The (11-20) surface of CaYPt4In2 (space group P-6m2) (11.3 Å film) was studied in HSE12 (remark: doubtful), where its DOS within ~0.2 eV of EF equals 0.295 states/eV per atom.
Ga on the Sn site (site 2 of 3) in Sn3Ge4Si3 (space group Imm2) (1 in 9) was studied in HSE06, where its substitution energy E_sub equals 0.09 eV.
Ga6AsP5 (space group R3) was studied in r²SCAN, where its median optical transition energy equals 4.710 eV.
Within PBEsol+D3, a neutral As monovacancy (site 1 of 6) in GaAl2As3 (space group Pm) (24-atom cell, from the pure elements) (remark: doubtful: it includes the strain energy of another functional's geometry) is found to have a formation enthalpy of 3.43 eV.